First-principles data

PBEsol gives CsHF in C2/m (at a pressure of 3 GPa) a static ε_r of 6.1.